Compound; Space group; Case; Theory; Formation enthalpy [eV]
Rb2Pd3S4; Fddd, no. 70; neutral V_Pd defect, Pd-rich; r2SCAN+rVV10; 2.45